DFT results

r2SCAN+rVV10 run on AgInTe2 in I-42d, Be substituting for In, 1 in 8 (remark: doubtful) finished: energy of substitution = 0.70 eV
r2SCAN+rVV10 run on monoclinic Bi2RuCaO8 in P2/m, N(O) defect (site 1 of 3), 1 in 16 finished: energy of substitution = 4.38 eV
vdW-DF-cx run on rhombohedral SrBa3As in R-3m, Rb(Ba) defect, 1 in 21 (remark: doubtful: it includes the strain energy of another functional's geometry) finished: energy of substitution = 0.48 eV
SevenNet-0 (machine-learned potential) run on tetragonal Al4RhRu3 in P4/mmm, Zn(Al) defect (next to 4 Rh and 4 Ru), 1 in 16 finished: energy of substitution = 1.52 eV
optB88-vdW run on orthorhombic TaMo2TiSi4 in Pmm2, W(Mo) defect (next to 2 Mo, 6 Si and 4 Ta), 1 in 8 (remark: doubtful: it includes the strain energy of another functional's geometry) finished: energy of substitution = 0.37 eV
mBEEF run on Ca2LaSe3 in P-3m1, S substituting for Se (next to 3 Ca and 3 La), 1 in 12 (remark: doubtful: it includes the strain energy of another functional's geometry) finished: energy of substitution = -0.36 eV
rev-vdW-DF2 run on cubic GaRh7 in Fm-3m, Sn(Ga) defect, 1 in 4 (remark: doubtful: it includes the strain energy of another functional's geometry) finished: energy of substitution = 0.98 eV
GGA-PBEsol run on orthorhombic strontium orthostannate in Cmce, Ti(Sr) defect, 1 in 8 (remark: doubtful: two programs disagree under PBEsol) finished: energy of substitution = 0.98 eV
PET-MAD-S 1.6 (machine-learned potential) run on trigonal barium disilicide, W(Ba) defect, 1 in 9 finished: energy of substitution = 4.06 eV
revTPSS run on B4P2AsSb in Cm, Ge substituting for As, 1 in 4 (remark: doubtful: it includes the strain energy of another functional's geometry) finished: energy of substitution = 0.76 eV
r2SCAN meta-GGA run on tetragonal BiGa3 in P4mm, In(Bi) defect, 1 in 8 (remark: doubtful) finished: energy of substitution = -0.32 eV
DFT-LDA run on rhombohedral PtSSe in R-3m, Rh(Pt) defect, 1 in 8 (remark: doubtful: it includes the strain energy of another functional's geometry) finished: energy of substitution = -0.28 eV
GGA-PBEsol run on trigonal diiron silicide in P-3m1, Bi(Si) defect, 1 in 12 finished: energy of substitution = 4.77 eV
r2SCAN+rVV10 run on Zn6SSe5 in Pmm2, Cd substituting for Zn (site 3 of 4), 1 in 24 (remark: doubtful: it includes the strain energy of another functional's geometry) finished: energy of substitution = 0.37 eV
SevenNet-0 (machine-learned potential) run on orthorhombic Cd3S2Se in Fdd2, Cl(Se) defect, 1 in 4 finished: energy of substitution = -0.61 eV
r2SCAN+rVV10 run on MgSnSb2 in I-42d, In substituting for Mg, 1 in 10 (remark: doubtful: it includes the strain energy of another functional's geometry) finished: energy of substitution = 0.78 eV